Calculations on positive charge carriers (holes) in In4As3P (Pmm2) with HSE06+SOC yield a Seebeck coefficient at 900 K (doping 1e+18 per cm³) of 286 μV/K, a Seebeck coefficient at 900 K (doping 1e+19 per cm³) of 428 μV/K, a Seebeck coefficient at 900 K (doping 1e+20 per cm³) of 247 μV/K and a Seebeck coefficient at 900 K (doping 1e+21 per cm³) of 102 μV/K.
With HSE06+SOC, we obtain for positive charge carriers (holes) in monoclinic strontium chromate(VI) (remark: The holes are so heavy that they may hop rather than move in bands, which the calculation assumes) a Seebeck coefficient at 300 K (doping 1e+18 per cm³) of 706 μV/K, a Seebeck coefficient at 300 K (doping 1e+19 per cm³) of 508 μV/K, a Seebeck coefficient at 300 K (doping 1e+20 per cm³) of 314 μV/K and a Seebeck coefficient at 300 K (doping 1e+21 per cm³) of 141 μV/K.
Calculations on strontium zincate (SrZnO2) (Pna21) with DFT-r2SCAN (remark: signs depend on the cell's orientation) yield a piezoelectric stress coefficient (e15) of -0.51 C/m², a piezoelectric stress coefficient (e24) of -0.41 C/m², a piezoelectric stress coefficient (e31) of -0.79 C/m², a piezoelectric stress coefficient (e32) of -0.88 C/m² and a piezoelectric stress coefficient (e33) of 1.38 C/m².
Calculations on C6H4MoN6O8Zn2 (I-42m) with r2SCAN+rVV10 and r2SCAN yield a strongest Raman line of 68 cm-1, a strongest Raman line percent of area of 22, a strongest Raman line efficiency of 180 ×10⁻⁹ per cm per sr, a total Raman efficiency of 800 ×10⁻⁹ per cm per sr and a mean electronic permittivity of 2.41.